According to r2SCAN meta-GGA, Gd3MnAlS7 (space group P63) has a conduction-band density-of-states effective mass of 8.7 m0, an electron effective density of states (Nc) at 300 K of 6.5e+20 per cm³, an energy difference from the first conduction band to the next with the same spin of 0.00 eV, an effective mass of holes of 4.9 m0, a valence band DOS mass of 5.7 m0 and a Nv at 300 K of 3.4e+20 per cm³. At the r2SCAN meta-GGA level, rhombohedral K2AgInF6 (space group R-3, #148) shows a conduction-band density-of-states effective mass of 0.52 m0, an electron effective density of states (Nc) at 300 K of 9.5e+18 per cm³, an energy of the next conduction band above the lowest one of 4.22 eV, an effective mass of holes of 3.9 m0, a valence band DOS mass of 15 m0 and a Nv at 300 K of 1.4e+21 per cm³. According to r²SCAN+rVV10, triclinic BaAu2GeSeS3 (space group P1, #1) has a conduction-band density-of-states effective mass of 0.34 m0, an electron effective density of states (Nc) at 300 K of 4.9e+18 per cm³, an energy of the next conduction band above the lowest one of 1.48 eV, an effective mass of holes of 0.51 m0, a valence band DOS mass of 0.64 m0 and a Nv at 300 K of 1.3e+19 per cm³. According to r2SCAN meta-GGA, orthorhombic RbCuHgF6 (space group Imma, #74) has a conduction-band density-of-states effective mass of 7.5 m0, an electron effective density of states (Nc) at 300 K of 5.1e+20 per cm³, an energy difference from the first conduction band to the next with the same spin of 0.50 eV, an effective mass of holes of 3.1 m0, a valence band DOS mass of 4.7 m0 and a Nv at 300 K of 2.5e+20 per cm³. At the r²SCAN+U level, triclinic Mn3Fe3Te2O16 (space group P1, #1) shows a conduction-band density-of-states effective mass of 2.5 m0, an electron effective density of states (Nc) at 300 K of 1e+20 per cm³, an energy difference from the first conduction band to the next with the same spin of 0.64 eV, a spin splitting between the conduction band edges of 0.03 eV, an effective mass of holes of 4.6 m0 and a valence band DOS mass of 6.7 m0. At the r²SCAN+rVV10 level, C17H15N3O3 (space group Cc) shows a conduction-band density-of-states effective mass of 6.2 m0, an electron effective density of states (Nc) at 300 K of 3.9e+20 per cm³, an energy of the next conduction band above the lowest one of 0.00 eV, an effective mass of holes of 12 m0, a valence band DOS mass of 13 m0 and a Nv at 300 K of 1.2e+21 per cm³. At the r2SCAN meta-GGA level, orthorhombic La2CuAlSe5 (space group Cmc21, #36) shows a conduction-band density-of-states effective mass of 1.1 m0, an electron effective density of states (Nc) at 300 K of 2.8e+19 per cm³, an energy of the next conduction band above the lowest one of 0.23 eV, an effective mass of holes of 0.64 m0, a valence band DOS mass of 0.85 m0 and a Nv at 300 K of 2e+19 per cm³. At the r²SCAN+rVV10 level, K2NiVS4 (space group Fddd) shows a conduction-band density-of-states effective mass of 7.0 m0, an electron effective density of states (Nc) at 300 K of 4.7e+20 per cm³, an energy difference from the first conduction band to the next with the same spin of 0.58 eV, an effective mass of holes of 5.9 m0, a valence band DOS mass of 8.3 m0 and a Nv at 300 K of 6e+20 per cm³. According to r²SCAN+U, MnRhVO6 (space group P-31c) has a conduction-band density-of-states effective mass of 1.5 m0, an electron effective density of states (Nc) at 300 K of 4.7e+19 per cm³, an energy difference from the first conduction band to the next with the same spin of 0.04 eV, an effective mass of holes of 4.1 m0, a valence band DOS mass of 8.0 m0 and a Nv at 300 K of 5.6e+20 per cm³. According to r²SCAN+U, monoclinic TiAsO4 (space group Cm, #8) has a conduction-band density-of-states effective mass of 9.1 m0, an electron effective density of states (Nc) at 300 K of 6.9e+20 per cm³, an energy of the next conduction band above the lowest one of 0.02 eV, an effective mass of holes of 2.9 m0, a valence band DOS mass of 4.9 m0 and a Nv at 300 K of 2.8e+20 per cm³. At the r²SCAN+U level, orthorhombic manganese orthostannate (space group Pbam, #55) shows a conduction-band density-of-states effective mass of 0.29 m0, an electron effective density of states (Nc) at 300 K of 3.9e+18 per cm³, an energy difference from the first conduction band to the next with the same spin of 1.97 eV, an effective mass of holes of 1.9 m0, a valence band DOS mass of 4.6 m0 and a Nv at 300 K of 2.5e+20 per cm³. At the r²SCAN+rVV10 level, CsRbReO4 (space group I-4) shows a conduction-band density-of-states effective mass of 4.2 m0, an electron effective density of states (Nc) at 300 K of 2.2e+20 per cm³, an energy difference from the first conduction band to the next with the same spin of 0.33 eV, a valence band DOS mass of 26 m0 and a Nv at 300 K of 3.3e+21 per cm³. At the r²SCAN+rVV10 level, orthorhombic SrCaMgAs2 (space group Cmc21, #36) shows a conduction-band density-of-states effective mass of 0.47 m0, an electron effective density of states (Nc) at 300 K of 8.1e+18 per cm³, an energy of the next conduction band above the lowest one of 1.19 eV, an effective mass of holes of 0.45 m0, a valence band DOS mass of 0.61 m0 and a Nv at 300 K of 1.2e+19 per cm³. At the r²SCAN+rVV10 level, orthorhombic BaAu2SiSe4 (space group I222, #23) shows a conduction-band density-of-states effective mass of 0.28 m0, an electron effective density of states (Nc) at 300 K of 3.6e+18 per cm³, an energy of the next conduction band above the lowest one of 1.77 eV, an effective mass of holes of 0.42 m0, a valence band DOS mass of 0.56 m0 and a Nv at 300 K of 1e+19 per cm³. At the r2SCAN meta-GGA level, ilmenite lithium niobate shows a conduction-band density-of-states effective mass of 14 m0, an electron effective density of states (Nc) at 300 K of 1.4e+21 per cm³, an energy of the next conduction band above the lowest one of 0.02 eV, an effective mass of holes of 2.3 m0, a valence band DOS mass of 8.1 m0 and a Nv at 300 K of 5.7e+20 per cm³. At the r²SCAN+rVV10 level, Rb2NaBAs2 (space group C2/m) shows a conduction-band density-of-states effective mass of 0.59 m0, an electron effective density of states (Nc) at 300 K of 1.1e+19 per cm³, an energy of the next conduction band above the lowest one of 0.50 eV, an effective mass of holes of 1.9 m0, a valence band DOS mass of 2.4 m0 and a Nv at 300 K of 9.3e+19 per cm³. At the r²SCAN+rVV10 level, C9H14Br4 (space group P-1) shows a conduction-band density-of-states effective mass of 9.6 m0, an electron effective density of states (Nc) at 300 K of 7.5e+20 per cm³, an energy of the next conduction band above the lowest one of 0.01 eV, an effective mass of holes of 9.5 m0, a valence band DOS mass of 6.8 m0 and a Nv at 300 K of 4.4e+20 per cm³. According to r2SCAN meta-GGA, RbNaHgF6 (space group P312) has a conduction-band density-of-states effective mass of 12 m0, an electron effective density of states (Nc) at 300 K of 9.9e+20 per cm³, an energy difference from the first conduction band to the next with the same spin of 0.00 eV, a spin splitting between the conduction band edges of 4.30 eV, an effective mass of holes of 33 m0 and a valence band DOS mass of 18 m0. According to r²SCAN+rVV10, tetragonal FrEuCl3 (space group P4/mbm, #127) has a conduction-band density-of-states effective mass of 0.23 m0, an electron effective density of states (Nc) at 300 K of 2.8e+18 per cm³, an energy difference from the first conduction band to the next with the same spin of 0.20 eV, a spin splitting between the conduction band edges of 0.11 eV, an effective mass of holes of 15 m0 and a valence band DOS mass of 14 m0. At the r²SCAN+U level, tetragonal ZnMnSnO4 (space group P4122, #91) shows a conduction-band density-of-states effective mass of 0.28 m0, an electron effective density of states (Nc) at 300 K of 3.6e+18 per cm³, an energy difference from the first conduction band to the next with the same spin of 2.48 eV, an effective mass of holes of 45 m0, a valence band DOS mass of 36 m0 and a Nv at 300 K of 5.5e+21 per cm³. At the r²SCAN+U level, CsNa2CeBr6 (space group R3) shows a conduction-band density-of-states effective mass of 37 m0, an electron effective density of states (Nc) at 300 K of 5.6e+21 per cm³, an energy difference from the first conduction band to the next with the same spin of 0.00 eV, a spin splitting between the conduction band edges of 0.86 eV, a valence band DOS mass of 22 m0 and a Nv at 300 K of 2.6e+21 per cm³. According to r2SCAN meta-GGA, Rb4K2In2O5 (space group C2/m) has a conduction-band density-of-states effective mass of 0.86 m0, an electron effective density of states (Nc) at 300 K of 2e+19 per cm³, an energy of the next conduction band above the lowest one of 1.50 eV, an effective mass of holes of 2.0 m0, a valence band DOS mass of 6.8 m0 and a Nv at 300 K of 4.4e+20 per cm³. According to r2SCAN meta-GGA, BaGeO3 (space group C2/c) has a conduction-band density-of-states effective mass of 0.44 m0, an electron effective density of states (Nc) at 300 K of 7.3e+18 per cm³, an energy of the next conduction band above the lowest one of 0.65 eV, an effective mass of holes of 3.3 m0, a valence band DOS mass of 4.4 m0 and a Nv at 300 K of 2.3e+20 per cm³. According to r²SCAN+rVV10, CsKSn2Sb2 (space group P3m1) has a conduction-band density-of-states effective mass of 0.13 m0, an electron effective density of states (Nc) at 300 K of 1.2e+18 per cm³, an energy of the next conduction band above the lowest one of 0.41 eV, an effective mass of holes of 0.31 m0, a valence band DOS mass of 0.78 m0 and a Nv at 300 K of 1.7e+19 per cm³.